[PBEsol] CsScSSe (R3m): C33 = 103.6 GPa, C44 = 25.04 GPa, ν_H = 0.258, polycrystalline P-wave velocity = 4.261 km/s, transverse sound velocity v_t of the polycrystalline aggregate = 2.434 km/s, Debye temperature Θ_D from the average sound velocity = 269.9 K
[PBEsol] YNiInSi2 (I-4m2): C33 = 175.6 GPa, C44 = 11.51 GPa, ν_H = 0.384, polycrystalline P-wave velocity = 4.889 km/s, transverse sound velocity v_t of the polycrystalline aggregate = 2.125 km/s, Debye temperature Θ_D from the average sound velocity = 276.9 K
[PBEsol] TlHBr2 (I4/mcm): C33 = 18.36 GPa, C44 = 6.65 GPa, ν_H = 0.326, polycrystalline P-wave velocity = 2.204 km/s, transverse sound velocity v_t of the polycrystalline aggregate = 1.121 km/s, Debye temperature Θ_D from the average sound velocity = 125.1 K
[HSEsol] Ba2Mg3Si (R-3m): C33 = 57.21 GPa, C44 = 22.23 GPa, ν_H = 0.225, polycrystalline P-wave velocity = 4.103 km/s, transverse sound velocity v_t of the polycrystalline aggregate = 2.444 km/s, Debye temperature Θ_D from the average sound velocity = 263.2 K